Calculations on Pd5GaP [P4/mmm] with PBEsol yield a bulk modulus of 194 GPa.